Sn5S6Se4 [P3m1], neutral S antisite on the Se site (S_Se) (site 2 of 4), 45-atom host supercell, chemical potentials taken from the elemental phases by revTPSS (remark: doubtful: it includes the strain energy of another functional's geometry) => defect formation energy -0.14 eV
Pd2Au [I4/mmm], neutral B interstitial (B_i), 27-atom host supercell, Pd-rich regime by r2SCAN+SOC (remark: doubtful) => defect formation energy -0.83 eV
Al5As2Sb3 [R3m], neutral Al vacancy defect (Vac_Al) (site 1 of 5), 40-atom host supercell, chemical potentials taken from the elemental phases by SevenNet-0 (machine-learned potential) => defect formation energy 0.93 eV
Y6As2SbBi3 [P-1], neutral Y vacancy defect (Vac_Y) (next to 3 As and 3 Bi), 36-atom host supercell, chemical potentials taken from the elemental phases by MS0 (remark: doubtful: it includes the strain energy of another functional's geometry) => defect formation energy 4.67 eV